* SSeV [P-6m2], on the lattice of MoSeS: PBE+D3(BJ) net magnetic moment μ 0.28 μB/atom
* CoCu [C2/m], +1.6% uniaxial strain along [100]: DFT-PBE net magnetic moment μ 0.80 μB/atom